crystal & space group & theory & result \\
\hline
magnesium aluminum boride MgAl$_{2}$B$_{28}$ & P1 & the study of doping limits (r2SCAN, against HSE06's band edges) & upper limit of the Fermi level under n-type doping, measured down from the CBM 0.24 eV; Fermi-level limit for hole doping, measured upward from the top of the valence band 0.45 eV \\
monoclinic SrAl$_{2}$O$_{4}$ & - & the study of doping limits (r2SCAN, against HSE06's band edges) & upper limit of the Fermi level under n-type doping, measured down from the CBM -0.35 eV \\
KNaBi$_{2}$Ti$_{4}$O$_{12}$ & Amm2 & the study of doping limits (r2SCAN, against HSE06's band edges) & upper limit of the Fermi level under n-type doping, measured down from the CBM 1.21 eV; Fermi-level limit for hole doping, measured upward from the top of the valence band 2.18 eV \\
rhenium arsenide ReAs$_{4}$ & P$\bar{1}$ & the study of doping limits (r2SCAN, against HSE06's band edges) & upper limit of the Fermi level under n-type doping, measured down from the CBM -0.06 eV; Fermi-level limit for hole doping, measured upward from the top of the valence band -3.14 eV \\